Crystal  Space group  Case  Method  Remark  Result
the reaction Hf(NH2)F* → Hf(NH2)* + F* on Hf/N-terminated HfN(100)  -  -  RPBE//rev-vdW-DF2  -  activation barrier from the adsorbed reactant 1.63 eV
the reactant complex of the gas-phase ligand exchange Sc(C2H5)2Br + Zn(C2H5)2 → Sc(C2H5)3 + Zn(C2H5)Br  -  singlet  ωB97X-D3(BJ)  -  C-Zn Mayer bond order (additional bond between the two reactants) 0.48; total Hirshfeld charge on the first reactant's atoms -0.08 e
otherwise H-covered Si(110)  -  band of the bend of SiH bonded to three Si (the higher in wavenumber of 2 such; one mode per cell) at the reacting site after the step Si2H6(g) → SiH3* + SiH3* (at two bonded surface atoms (bare Si and bare Ge)), 1.3 nm² cell  r2SCAN+rVV10  the product may have lower forms  harmonic wavenumber 657 cm-1; harmonic wavenumber with D in place of H 484 cm-1
ordered Hf$_{0.5}$Zr$_{0.5}$O$_{2}$  Pc, monoclinic  Sc on the Hf site neighboring Sr on the Hf site, polar orthorhombic phase, Hf and Zr in alternate (001) planes, charge 0, spin 1/2, about C1 symmetry, nucleus: Sr with 8 O at 2.32 to 3.12 Å, part of the defect, 2.32 Å from the atom with the most spin  r2SCAN on HSE06 geometries  a lower, rearranged state exists  quadrupole coupling eQVzz/h of ⁸⁷Sr 56.1 MHz; net spin on the atom (in its Voronoi cell) 0.021 electrons
titanium disilicide (TiSi$_{2}$)  Cmcm, orthorhombic  Co diffusion via vacancies, substituting for Ti, with an Ti vacancy partner, cell setting a < c < b  RPBE on r2SCAN geometries  not checked against measurements; an upper bound; a lower path may be missing; activation energies built on it missed their lab check  migration barrier (along [100]) 3.72 eV; upper bound on the migration barrier (within the (010) plane) 3.97 eV; upper bound on the migration barrier (in all three dimensions) 5.43 eV; top of the highest hop in which the guest moves (above the lowest guest-vacancy pair) 2.29 eV
equilibrium [As(C$_{2}$O$_{4}$)(OH)$_{4}$]⁻ + C$_{2}$H$_{2}$O$_{4}$ ⇌ [As(C$_{2}$O$_{4}$)$_{2}$(OH)$_{2}$]⁻ + 2 H$_{2}$O in aqueous solution  -  ligand, in any protonation state: oxalate  PBE0-D3(BJ)/SMD//B3LYP-D4 with no outer waters  not checked against measurements, and ωB97M-V/SMD's mean absolute error on binding constants is 9.3 log units  log10 of the equilibrium constant at 25 °C 4.0
4H-silicon carbide  P6$_{3}$mc, hexagonal  Al on the Si site neighboring Sc on the Si site, 4H polytype, charge -1, spin 1/2, on the hexagonal site of Si and the quasi-cubic site of Si, about Cs symmetry, nucleus: Si with 4 C at 1.83 to 1.88 Å, 1.83 Å from the atom with the most spin, mean of 2 alike  r2SCAN on HSE06 geometries  the isotropic part lacks core polarization  isotropic ²⁹Si hyperfine coupling a 27.3 MHz; axial ²⁹Si hyperfine coupling b (A∥ = a + 2b) 0.51 MHz
adsorbate-free W(110)  -  one impact of a neutral 5 eV H atom, at normal incidence, lateral offsets 0.87 Å from W at the top and 0.84 Å from W 2.1 Å down from the top, surface at 0 K, at F$_{max}$ on the projectile  r2SCAN  not checked against measurements; one trajectory, not a mean; leaves out the loss to the electrons, which may be larger  potential energy (relative to the slab at rest and the projectile far away) 1.35 eV
gas-phase conversion of Ti(CH$_{3}$O)Cl$_{3}$ to Ti(CH$_{3}$O)$_{2}$Cl$_{2}$ via protonolysis by CH$_{3}$OH with release of HCl  -  -  transition-state theory with Eckart tunneling on ωB97M-V//ωB97X-D3(BJ)  this method missed its lab check on rates  log10 of the rate constant in cm³ molecule⁻¹ s⁻¹ (100 °C, high-pressure limit) -17.1; log10 of the rate constant in cm³ molecule⁻¹ s⁻¹ (200 °C, high-pressure limit) -16.5; log10 of the rate constant in cm³ molecule⁻¹ s⁻¹ (300 °C, high-pressure limit) -16.0; log10 of the rate constant in cm³ molecule⁻¹ s⁻¹ (400 °C, high-pressure limit) -15.7
c-indium(III) oxide  -  N on the O site neighboring Si on the In site, lowest-energy configuration for each charge state  DD-r2SCAN  not checked against measurements  relaxation volume (charge +4, Fermi level at the valence band top) 9.3 Å³; relaxation volume (charge +4, Fermi level at the conduction band bottom) 32.1 Å³; slope of the formation energy with tensile biaxial strain in the (001) plane (charge +4, Fermi level at the valence band top, minimum over orientations) -232 meV/%; slope of the formation energy with tensile biaxial strain in the (001) plane (charge +4, Fermi level at the valence band top, maximum over orientations) 39 meV/%; slope of the formation energy with tensile strain under uniaxial stress along [110] (charge +4, Fermi level at the valence band top, minimum over orientations) -101 meV/%; slope of the formation energy with tensile strain under uniaxial stress along [110] (charge +4, Fermi level at the valence band top, maximum over orientations) 17 meV/%
wurtzite gallium(III) nitride  -  As on the N site neighboring a F interstitial, charge 0, spin 1/2, about Cs symmetry, nucleus: Ga with 3 N at 1.90 to 1.92 Å and 1 As at 2.31 Å, 2.31 Å from the atom with the most spin  DD-PBE0 on HSE06 geometries  this charge is never the stable one  quadrupole coupling eQVzz/h of ⁶⁹Ga 39.7 MHz; net spin on the atom (in its Voronoi cell) 0.123 electrons
NH$_{3}$(ads) → NH$_{2}$(ads) + H(ads) on Me-amd-precovered (2.5 nm⁻²) Ir(111)  -  1.61 nm² cell, Me-amd: N,N'-dimethylacetamidinate  r2SCAN+rVV10//rev-vdW-DF2  not checked against measurements  reaction energy (each species adsorbed separately) 0.11 eV
surface reaction RhH(CO)$_{4}$_ads → Rh(CO)$_{4}$_ads + H_ads on single-crystal Rh(111)  -  -  harmonic transition-state theory on r2SCAN+rVV10//rev-vdW-DF2  the same calculation in rev-vdW-DF2 missed its lab check on barriers; a bond is so stretched that an adsorbate may be little more than its pieces; it probably has a faster way to split; the slab's lower magnetic state isn't used  log10 of the forward rate constant in s⁻¹ (200 °C) 12.6; log10 of the forward rate constant in s⁻¹ (300 °C) 12.7; log10 of the forward rate constant in s⁻¹ (400 °C) 12.8
a single W adatom on Cu(110) under 1.5% of biaxial compression  -  -  transition-state theory on RPBE with r2SCAN+rVV10's prefactor  not checked against measurements; the adatom is metastable, as it's lower once it enters or rearranges the surface; the adatom is partly embedded, or the surface buckles under it  rate per path of hopping in the second easiest direction (25 °C) 1.9e-19 s⁻¹; rate per path of hopping in the second easiest direction (100 °C) 4.1e-13 s⁻¹; rate per path of hopping in the second easiest direction (250 °C) 6.7e-06 s⁻¹; rate per path of hopping in the second easiest direction (400 °C) 0.067 s⁻¹
α-cristobalite SiO2(101) with 4.9 single silanols per nm²  -  band of the Zr-N stretch of N bonded to two C and Zr (mixed with the skeletal bend at N bonded to two C and Zr; the lower in wavenumber of 2 such; one mode per cell) at the reacting site after the step O-SiMe3* + ZrCp(NMe2)3 → O-Zr(C5H5)(NMe2)2* + SiMe3(NMe2) (earlier: SiMe3(NMe2) binds at O-H and loses NMe2 as HNMe2), 1.6 nm² cell  r2SCAN+rVV10  not checked against measurements; the product may have lower forms  infrared intensity (per cell, field normal to the surface) 0.0 km/mol
cubic scandia  -  Mo interstitial  HSE06  -  distance from the Mo atom to its nearest neighbour, O (charge 0) 2.19 Å